Simulation summary

Ir-Al compound IrAl3 in Cmcm, orthorhombic, (010) surface, 9.5 Å thick film by r2SCAN+rVV10 (remark: doubtful: it includes the strain energy of another functional's geometry) → surface energy 1.74 J/m²
Ba2CaWO6 in C2/m, (010) surface, 8.8 Å film by r2SCAN → surface energy 1.13 J/m²
Pb4S2SeTe in R-3m, rhombohedral, (10-10) surface, 5.0 Å thick film by AM05 (remark: doubtful: it includes the strain energy of another functional's geometry) → surface energy 0.31 J/m²
Y-Hf-Cu compound YHfCu4 in P4/mmm, tetragonal, (110) surface, 9.4 Å thick film by HSE06 (remark: doubtful: it includes the strain energy of another functional's geometry) → surface energy 1.29 J/m²
Ag3Al5 in P4/mmm, (110) surface, 8.1 Å film by r2SCAN → surface energy 1.07 J/m²
Cu2O in P43212, (101) surface, 3.5 Å film by r2SCAN+D3(BJ)-ATM (remark: doubtful: the cells may differ in a second way, such as a distortion that only some of them made, so their differences needn't come from the stated change) → surface energy 0.71 J/m²
BaNiO2 (barium nickel oxide) in Cmcm, orthorhombic, (100) surface, 5.6 Å thick film by rigid-ion Morse (force field) → surface energy 1.46 J/m²
BaSr2Sc2O6 (barium strontium scandium oxide) in I4/mmm, tetragonal, (101) surface, 4.0 Å thick film by rigid-ion Morse (force field) → surface energy 0.79 J/m²
In2GaAlTe4 (indium gallium aluminum telluride) in I-42m, tetragonal, (100) surface, 4.1 Å thick film by N12 (remark: doubtful: it includes the strain energy of another functional's geometry) → surface energy 0.15 J/m²
CdZnS2 (cadmium zinc sulfide) in P-4m2, tetragonal, (100) surface, 13.8 Å thick film by r2SCAN → surface energy 0.48 J/m²
Mg-Y-Cu compound Mg2Y2Cu in Ibam, orthorhombic, (010) surface, 13.5 Å thick film by HSE12 (remark: doubtful: it includes the strain energy of another functional's geometry) → surface energy 1.07 J/m²
Nb4N5 (niobium nitride) in I4/m, tetragonal, (100) surface, 10.2 Å thick film by PBEsol → surface energy 2.01 J/m²